First-principles data

When ZrFe₅B₂ (Immm) is calculated with DFT (r2SCAN), the Vzz(Zr) is -2.22 ×10²¹ V/m², the EFG asymmetry (Zr) is 0.81, the Zr quadrupolar coupling magnitude is 9.46 MHz, the highest pure quadrupole resonance frequency of zirconium is 2.58 MHz, the Vzz(B) is 0.34 ×10²¹ V/m² and the EFG asymmetry (B) is 0.81.
We ran DFT (r2SCAN) on GdP₇ (P2₁/c) and found that its Vzz(Gd) is 8.01 ×10²¹ V/m², its EFG asymmetry (Gd) is 0.85, its Gd quadrupolar coupling magnitude is 246 MHz and its highest pure quadrupole resonance frequency of gadolinium is 137 MHz.
When In3Ga12Al (P4/mmm) is calculated with DFT (r2SCAN), the Vzz(Al) is 0.17 ×10²¹ V/m², the EFG asymmetry (Al) is 0.00, the Al quadrupolar coupling magnitude is 0.590 MHz and the highest pure quadrupole resonance frequency of aluminum is 0.177 MHz.
When Ta3W2Mo3 (Immm) is calculated with DFT (r2SCAN), the Vzz(W) is -4.22 ×10²¹ V/m² and the EFG asymmetry (W) is 0.37.
When HfZrTiNi₂Pd₂As₄ (Pm) is calculated with DFT (r2SCAN), the Vzz(Hf) is -7.34 ×10²¹ V/m², the EFG asymmetry (Hf) is 0.09, the Hf quadrupolar coupling magnitude is 598 MHz, the highest pure quadrupole resonance frequency of hafnium is 128 MHz, the Vzz(Zr) is 4.83 ×10²¹ V/m² and the EFG asymmetry (Zr) is 0.69.
We ran r2SCAN+rVV10 on C35H30BrFN4O4 (P1) and found that its Vzz(Br) is 73.4 ×10²¹ V/m², its EFG asymmetry (Br) is 0.05, its Br quadrupolar coupling magnitude is 548 MHz, its highest pure quadrupole resonance frequency of bromine is 274 MHz, its Vzz(F) is 29.6 ×10²¹ V/m² and its EFG asymmetry (F) is 0.01.
When Ti2Fe5SiB2 (P4/mbm) is calculated with DFT (r2SCAN), the Vzz(B) is -0.07 ×10²¹ V/m², the EFG asymmetry (B) is 0.92, the B quadrupolar coupling magnitude is 0.066 MHz and the highest pure quadrupole resonance frequency of boron is 0.037 MHz.
When Eu₂GeO₄(CO₃) (P1̄) is calculated with DFT (r2SCAN), the Vzz(Ge) is 5.83 ×10²¹ V/m², the EFG asymmetry (Ge) is 0.40, the Ge quadrupolar coupling magnitude is 27.6 MHz, the highest pure quadrupole resonance frequency of germanium is 4.55 MHz, the Vzz(C) is 3.02 ×10²¹ V/m² and the EFG asymmetry (C) is 0.11.
We ran DFT (r2SCAN) on Mg₅Pd₄Al₄ (I4/m) and found that its Vzz(Pd) is 1.49 ×10²¹ V/m², its EFG asymmetry (Pd) is 0.27, its Pd quadrupolar coupling magnitude is 23.8 MHz, its highest pure quadrupole resonance frequency of palladium is 7.05 MHz, its Vzz(Al) is 2.61 ×10²¹ V/m² and its EFG asymmetry (Al) is 0.52.
When CuMg₃₀AlO₃₂ (P4/mmm) is calculated with DFT (r2SCAN), the Vzz(Cu) is 7.32 ×10²¹ V/m², the EFG asymmetry (Cu) is 0.00, the Cu quadrupolar coupling magnitude is 38.9 MHz, the highest pure quadrupole resonance frequency of copper is 19.5 MHz, the Vzz(Al) is -3.15 ×10²¹ V/m² and the EFG asymmetry (Al) is 0.00.
We ran DFT (r2SCAN) on Fr₂TlCuF₆ (Fm3̄m) and found that its Vzz(Fr) is 0.041 ×10²¹ V/m², its EFG asymmetry (Fr) is 0.00, its Vzz(Tl) is -0.64 ×10²¹ V/m², its EFG asymmetry (Tl) is 0.00, its Vzz(Cu) is 0.014 ×10²¹ V/m² and its EFG asymmetry (Cu) is 0.00.
When LiNO₃·3H₂O (Cmcm) is calculated with r2SCAN+rVV10, the Vzz(Li) is 0.156 ×10²¹ V/m², the EFG asymmetry (Li) is 0.17, the Li quadrupolar coupling magnitude is 0.151 MHz, the highest pure quadrupole resonance frequency of lithium is 0.076 MHz, the Vzz(N) is -0.33 ×10²¹ V/m² and the EFG asymmetry (N) is 0.73.